C8H18As2O4 (space group C2/m), at 4 gigapascals by LDA -> theoretical bandgap energy 3.74 eV